* non-crystalline SiO2 with free OH at an areal density of 1.4 nm⁻², etch step (*O)3SiF + HF(g) → (*O)2SiF2 + *OH (HF breaking the Si-O back bond), 1.45 nm² slab cell, reaction at the Si with starting bonds of 1.58 Å to F and 1.62, 1.64 and 1.66 Å to O, of which the 1.66 Å one is cleaved: r2SCAN+rVV10 (remark: one patch of a glass that a learned potential made; one site of one small amorphous model; the surface is metastable, as it has a lower form; charges from the smooth valence density) net Bader charge on the atoms originating from the gas at the transition state -0.11 e, combined Bader charge of the atoms originally in the gas phase, with the products still adsorbed -0.17 e